r²SCAN gives Sc_i in amorphous InGaZnO4 (q = +3, E_F = E_g/2 above the VBM, average of the lowest-energy sites of all cells) (remark: not checked against measurements; a learned potential made the glass) a dissolution energy relative to bulk Sc of -7.88 eV and a dissolution energy with respect to a free Sc atom of -11.88 eV.

PBEsol on r2SCAN geometries predicts that an extra Bi atom in organosilicate glass (SiCOH), CH2 bridge fraction 25% (q = +3, E_F = E_g/2 above the VBM, average of the lowest-energy sites of all cells) (remark: not checked against measurements; the glass is a bond-switching model) has a dissolution energy relative to bulk Bi of 8.34 eV and a dissolution energy with respect to a free Bi atom of 5.44 eV.

HSE06 on r2SCAN geometries gives an extra Ga atom in porous OSG (SiCOH) with CH3:Si = 2:3 (q = +2, E_F = E_g/2 above the VBM, average of the lowest-energy sites of all cells) (remark: not checked against measurements; the glass is a bond-switching model) a dissolution energy with respect to a free Ga atom of 1.80 eV.

r2SCAN+rVV10 on rescaled r2SCAN geometries predicts that H trapped at a vacancy in W (space group Pm-3n) (the lowest of the inequivalent W sites, H next to 4 W, including the vacancy's formation, H taken from H2 gas) (remark: not checked against measurements) has a solution energy without ZPE correction of 3.48 eV and a solution energy including r2SCAN zero-point energy of 3.49 eV.